Ag₃Cu₅O₄ (C2)
functional: PBEsol+U+D3(BJ)
hole mass (harmonic mean over directions): 0.542 m_e

CdSn₃O₄, atomically thin sheet, -1% uniaxial strain in its plane, at right angles to a shortest lattice vector
functional: LDA
remark: doubtful
hole mass (harmonic mean over directions): 3.304 m_e

KLiBi₂O₆ (R3)
functional: PBEsol+D3(BJ)
remark: doubtful
hole mass (harmonic mean over directions): 2.897 m_e

InGaAl₂O₆ (Cm), +1.5% biaxial strain in the (100) plane
functional: PBEsol
remark: doubtful
hole mass (harmonic mean over directions): 3.040 m_e

Mo₄Se₃Te₅ (Pm), -3% biaxial strain in the (001) plane
functional: rev-vdW-DF2
remark: doubtful
hole mass (harmonic mean over directions): 0.727 m_e
energy relative to the unstrained cell: 24.37 meV/atom

Mg₃Zn₅O₈ (P3m1)
functional: PBE+D3(BJ)
hole mass (harmonic mean over directions): 0.859 m_e

Ge₃ZrO₈ (P4̄m2)
functional: PBE
remark: doubtful
hole mass (harmonic mean over directions): 1.982 m_e

HfSi3C4 (P3m1), at 15 GPa
functional: LAK
hole mass (harmonic mean over directions): 2.468 m_e

YLuTa2O8 (C2), -1.2% biaxial strain in the (001) plane
functional: PBE
hole mass (harmonic mean over directions): 1.831 m_e
energy relative to the unstrained cell: 2.862 meV/atom
mean in-plane stress, positive in tension: -2.884 GPa

Tl3BiSe3 (R3m)
functional: PBE
hole mass (harmonic mean over directions): 0.886 m_e

WMoO₆ (P2₁), -2% biaxial strain in the (001) plane
functional: r²SCAN
remark: doubtful
hole mass (harmonic mean over directions): 1.622 m_e

monoclinic GaAlO₃ (C2/m), +4.5% shear strain between [001] and [010]
functional: LDA
hole mass (harmonic mean over directions): 4.059 m_e
energy relative to the unstrained cell: 3.726 meV/atom
shear stress: 2.730 GPa